Calculated properties

a-In–Ga–Zn–O with cation ratio In:Ga:Zn = 1:3:6, In atom (bonded to 5 O; 3.44 Å from the defect) at an O vacancy holding two H (charge +2; as one H on metal and a hydroxyl; the missing O was bonded to 1 Ga and 3 Zn; nearest metals Ga at 1.6 Å, Zn at 2.1 Å, Zn at 2.1 Å, Zn at 2.6 Å and In at 3.4 Å); HSE06 on r2SCAN geometries (remark: such values missed their lab check, which had only other elements; a learned potential made the glass); indium-115 quadrupolar coupling C_Q 159 MHz
a-In–Ga–Zn–O with cation ratio In:Ga:Zn = 3:2:1, In atom (bonded to 5 O and 1 H; to 6 O without the defect; 2.30 Å from the defect) at an O vacancy holding one H (charge +1; as H on metal; the missing O was bonded to 2 In and 1 Ga; nearest metals Ga at 1.8 Å, In at 2.2 Å, In at 2.3 Å, In at 3.6 Å and Ga at 3.7 Å); r²SCAN (remark: such values missed their lab check, which had only other elements; a learned potential made the glass); indium-115 quadrupolar coupling C_Q 204 MHz; electric field gradient asymmetry parameter 0.65
amorphous oxide of In and Zn in the atomic ratio 5:1, In atom (with a share of the trapped electrons; neighbours O at 2.11, 2.17, 2.24, 2.26 and 2.34 Å; nearest metal In at 2.91 Å; 2.42 Å from the defect) at an O vacancy holding one H (charge -1; as H on metal; the missing O was bonded to 4 In; nearest metals In at 2.0 Å, In at 2.2 Å, In at 2.3 Å, In at 2.4 Å and Zn at 3.3 Å); r²SCAN (remark: such values missed their lab check, which had only other elements; a learned potential made the glass; it may ionize in a larger cell; metals trap two of the electrons, and in HSE06 such forms are almost never as stable as charge +1); indium-115 quadrupolar coupling C_Q 191 MHz; electric field gradient asymmetry parameter 0.50
a-In–Ga–Zn–O with cation ratio In:Ga:Zn = 3:1:1, In atom (bonded to 6 O; 2.94 Å from the defect) at an O vacancy (charge 0; the missing O was bonded to 2 In and 1 Ga; nearest metals In at 1.4 Å, Ga at 1.8 Å, In at 2.9 Å, In at 3.3 Å and Zn at 3.5 Å); r²SCAN (remark: such values missed their lab check, which had only other elements; a learned potential made the glass; includes a lasting rearrangement of the glass); indium-115 quadrupolar coupling C_Q 187 MHz; electric field gradient asymmetry parameter 0.47
amorphous oxide of In and Zn in the atomic ratio 1:1, In atom (with a share of the trapped electrons; neighbours O at 2.12, 2.22, 2.29 and 2.38 Å; nearest metal Zn at 2.84 Å; 1.95 Å from the defect) at an O vacancy with one H 3.6 Å away (charge -1; as H on metal; the missing O was bonded to 1 In and 3 Zn; the metals nearest to the vacant site are In at 2.0 Å, Zn at 2.1 Å, In at 2.4 Å, In at 2.6 Å and Zn at 3.1 Å); HSE06 on r2SCAN geometries (remark: such values missed their lab check, which had only other elements; a learned potential made the glass; it may ionize in a larger cell; metals trap two of the electrons, and in HSE06 such forms are almost never as stable as charge +1); indium-115 quadrupolar coupling C_Q -252 MHz; electric field gradient asymmetry parameter 0.43
amorphous oxide of In and Ga in the atomic ratio 1:2, In atom (bonded to 6 O; to 5 O without the defect; 2.96 Å from the defect) at interstitial H (charge -1; as a hydroxyl; nearest metals In at 2.5 Å, In at 2.5 Å, Ga at 2.5 Å, Ga at 2.6 Å and In at 2.6 Å); LAK on r2SCAN geometries (remark: such values missed their lab check, which had only other elements; a learned potential made the glass; metals trap two of the electrons, and in HSE06 such forms are almost never as stable as charge +1); indium-115 quadrupolar coupling C_Q -224 MHz
amorphous In-Ga-Zn oxide (In:Ga:Zn = 10:1:1), In atom (bonded to 6 O at 2.08 to 2.58 Å), defect-free, quenched sample 5; r²SCAN (remark: such values missed their lab check, which had only other elements; a learned potential made the glass); indium-115 quadrupolar coupling C_Q -330 MHz; electric field gradient asymmetry parameter 0.74
amorphous oxide of In and Zn in the atomic ratio 2:1, In atom (bonded to 5 O; to 6 O without the defect; 2.39 Å from the defect) at an O vacancy (charge 0; the missing O was bonded to 4 In; nearest metals In at 1.7 Å, In at 2.4 Å, In at 2.5 Å, In at 2.8 Å and Zn at 3.7 Å); HSE06 on r2SCAN geometries (remark: such values missed their lab check, which had only other elements; a learned potential made the glass; includes a lasting rearrangement of the glass); indium-115 quadrupolar coupling C_Q -75 MHz